Calculated properties

optB88-vdW run on Au4InSnSb2(100) surface (I4/mmm, #139), 5.6 Å thick film finished: WF = 4.7 eV
HSE12 run on Zr2Ta3Ge4 (P2_1/c, #14) finished: calculated energy gap = 0.0 eV
PBEsol+DMFT run on Pd2Sn4Sb (R-3m, #166), Ag substituting for Pd, 1 of 8 replaced finished: highest long-lived on-site d-electron moment in the paramagnetic (PM) phase = 0.016 Bohr magnetons, largest instantaneous d-shell magnetic moment = 0.702 Bohr magnetons
Stillinger-Weber (force field) run on Zn3S2Se (Cmc2_1, #36) finished: cell volume per atom = 21 Å3/atom
DFT-PBEsol run on Cu2FeSnS4 (I-42m), (100) surface, 10.8 Å film (remark: not the ground state) finished: DOS near E_F (about ±0.2 eV) = 0.509 states/eV per atom, spin polarisation of the electronic states near the Fermi level = -2.14 %, maximum atom-resolved spin moment = 2.855 Bohr magnetons
DD-RSH-CAM run on Sc3In3Ga2N8 (Cm, #8), neutral In on the Ga site (5-fold site), 48 atoms per supercell finished: calculated largest spacing between adjacent energy levels near the Fermi level = 2.361 eV, calculated electronic gap between occupied and empty levels = 2.361 eV
DFT-PBEsol run on HfSnS3Se (Imm2, #44) finished: cell volume per atom = 24 Å3/atom
HISS run on Ir3PtAl4(110) surface (P4/mmm, #123), 10.3 Å thick film finished: DOS near E_F (about ±0.2 eV) = 0.353 states/eV per atom
DFT (r2SCAN) run on Ag2SbF8(010) surface (C2/m, #12), 7.7 Å thick film finished: WF = 7.4 eV
hybrid DFT (HSE06) run on Na2US3(010) surface (C2/m, #12), 5.9 Å thick film finished: conduction band minimum below the vacuum level = 2.9 eV
DFT (r2SCAN) run on Ir5ZnAl4 (P4/mmm, #123), Ge substituting for Al (8-fold site), 1 of 16 replaced finished: substitution energy E_sub = 2.6 eV
r2SCAN+SOC run on BaPtZn3 (I4mm, #107), neutral Zn-site vacancy (5-fold site), 25-atom cell, chemical potentials of the pure elements finished: E_f = 0.2 eV
DFT (r2SCAN) run on LaCuS2 (P3m1), (11-20) surface, 8.1 Å film finished: valence band maximum below the vacuum level = 4.1 eV
DFT (r2SCAN) run on Nb3TiC2Ge2 (P3m1), neutral C interstitial, 32-atom cell finished: DOS near E_F (about ±0.4 eV) = 0.408 states/eV per atom
M06-SX run on NaCl-type NpP finished: maximum atom-resolved spin moment = 3.422 Bohr magnetons; vs experimental value: ordered moment 1.8 μB (NaCl type, for Np, smaller of two moments in 3+3- structure)
PBEsol+U run on VAlO3(100) surface (P2_1/m, #11), 4.9 Å thick film (remark: not the ground state) finished: maximum atom-resolved spin moment = 1.971 Bohr magnetons
vdW-DF3-opt1 run on VSe2H (R3m, #160), freestanding sheet, layer count 2 finished: conduction band minimum below the vacuum level = 4.6 eV
hybrid DFT (HSE06) run on PdGa3, thin (100)-oriented layer, about 8 Å thick, with silicon in place of the outermost gallium finished: calculated energy gap = 0.0 eV
DFT-PBEsol run on ordered WSi1.5Ge0.5 (Amm2, #38) finished: formation enthalpy = -0.1 eV/atom
DFT-PBEsol run on Mo2Ir3Rh3 (P-6m2), neutral N interstitial, 24-atom cell finished: DOS near E_F (about ±0.4 eV) = 0.766 states/eV per atom
DFT (LDA) run on YScAgCu(110) surface (F-43m, #216), 7.2 Å thick film finished: DOS near E_F (about ±0.2 eV) = 0.999 states/eV per atom
hybrid DFT (HSE06) run on Sc2AuAl3 (R-3m, #166), Ag substituting for Au, 1 of 8 replaced finished: substitution energy E_sub = 1.1 eV
SevenNet-l3i5+D3(BJ) (machine-learned potential) run on Ca4H3F5 (Pm) finished: v_t (polycrystal) = 2.994 km s⁻¹, elastic Debye temperature θ_D = 437.5 K
r2SCAN+rVV10 run on Y2Si2O7 (P2_1/m, #11), B substituting for Si (site 1 of 2), 1 of 8 replaced finished: total spin magnetic moment of the cell = 1 Bohr magnetons, maximum atom-resolved spin moment = 0.375 Bohr magnetons
hybrid DFT (HSE06) run on NbW2MoTe8 (P3m1), neutral Mo-on-W antisite (site 1 of 2), 36-atom cell finished: DOS near E_F (about ±0.4 eV) = 0.239 states/eV per atom
DFT (LDA) run on CuAuF5 (C2/c, #15) finished: maximum atom-resolved spin moment = 0.000 Bohr magnetons
HISS run on Cs2RbFeF6 (Fm-3m), (110) surface, 13.0 Å film finished: net spin moment = 0.5 μ_B/atom
HSE12 run on AgCd2GaS4(100) surface (I-42m, #121), 8.6 Å thick film finished: conduction band minimum below the vacuum level = 4.5 eV
hybrid DFT (HSE06) run on Mg2CdZnO4 (P-4m2, #115), Ga substituting for Zn, 1 of 8 replaced (remark: doubtful: it includes the strain energy of another functional's geometry) finished: substitution energy E_sub = -0.4 eV
DFT-PBEsol run on Heusler MnCo2Si (Fm-3m, #225), Zr substituting for Co, 1 of 16 replaced finished: DOS near E_F (about ±0.4 eV) = 0.498 states/eV per atom, spin polarisation of the electronic states near the Fermi level = 22.26 %, total spin magnetic moment of the cell = 37.18 Bohr magnetons, maximum atom-resolved spin moment = 2.893 Bohr magnetons
hybrid DFT (HSE06) run on PdCuSn(001) surface (I4/mmm, #139), 20.3 Å thick film (remark: doubtful: it includes the strain energy of another functional's geometry) finished: surface energy per unit area = 0.8 J/m2
HSE06+D3(BJ) run on ZrTiSe2Te2 (Pm), sheet, 2 layers finished: DOS near E_F (about ±0.2 eV) = 0.115 states/eV per atom